CaAl4O7 in C2/c, no. 15 by DFT-HSE06 → least vertical distance from the electrons' band to the next, near its edge, in HSE06, up to 5 eV 2.50 eV
chalcopyrite ZnSiSb2 by the study of doping limits (r2SCAN, against HSE06's band edges) → p-type doping limit above the valence-band top -0.28 eV, n-type doping limit below the conduction-band bottom 0.59 eV
Ti3SiC2 MAX phase, (10-11) facet by DFT-r2SCAN → surface energy 2.3 J/m²
Fe3GaB4 in Pmmm, elements: metals by DFT-r2SCAN → energy of the cheapest swap of two unlike atoms 2.23 eV
CoO2 in P-3c1, no. 165 by r2SCAN+U+rVV10 → barrier to sliding 0.16 meV/Å², barrier to sliding, at the harder gap if there are two 0.16 meV/Å²
Ta in P2/m, no. 10 by DFT-r2SCAN → density 16.57 g/cm³, energy above competing phases 48 meV/atom, cohesive energy 7.92 eV/atom, states at Fermi level 1.24 per eV per atom; vs experiment: Ta (bcc, Im-3m): cohesive energy = 8.1 eV per atom; Ta (cubic, Im-3m): density = 16.6 g/cm³
ScHf2NbCo8 in R3m, no. 160 by DFT-r2SCAN → formation energy -0.2 eV per atom
BeAs2O6 in C2/c, no. 15 by DFT-HSE06 → calculated least direct gap 5.46 eV
SrNb2O4 in Pmmn, no. 59 by DFT-HSE06 → calculated least direct gap 2.22 eV, calculated band gap with spin-orbit coupling 1.86 eV
NiBe in Pm-3m, no. 221, (210) facet, no spin by DFT-r2SCAN → surface energy 2.8 J/m²
Cu2Zn2Ge3I12 in C2/m, no. 12 by DFT-HSE06 → calculated band gap 2.8 eV
NiCr3Ru4(BO3)8 in P1 by DFT-r2SCAN → volume 9 Å³ per atom
Ti7NbN8 in Fm-3m, no. 225 by DFT-r2SCAN → shear modulus 197 GPa, Young's modulus 485 GPa
ordered In0.5Ga0.5P in Pmc2_1, no. 26 by HSE06 with spin-orbit coupling where it matters, averaged at 300 K, over all directions → mean hole mass in HSE06 0.50 mₑ
LaOI in P4/nmm, no. 129 by DFT-r2SCAN → formation energy -3.1 eV per atom
Al3Cr4TiO12 in R-3, no. 148 by DFT-HSE06 → calculated band gap 2.1 eV
CeZr3C2N2 in P2_1/m, no. 11 by DFT-PBEsol → magnetic moment 0.0 μB per atom
Zr5N6 in R-3m, no. 166, (0001) facet by DFT-r2SCAN → surface energy 0.0 J/m²
HoScReOs3 in R3m, (11-23) surface by DFT-r2SCAN → surface energy 2.5 J/m²
Ti3Si in Pm-3m, no. 221, (311) facet by DFT-r2SCAN → surface energy 2.1 J/m²
W2MoGeSi5 in I4mm, no. 107 by DFT-r2SCAN → volume 14 Å³ per atom
Li2MgGeTe4 in I-42m, no. 121 by r2SCAN+rVV10 → formation energy -0.7 eV per atom
Cu(NO3)2 in P4_12_12, no. 92, (104) facet by r2SCAN+U+rVV10 → surface energy 0.2 J/m²
CsSc10Te12 in P2/m, no. 10 by DFT-r2SCAN → bulk modulus 35 GPa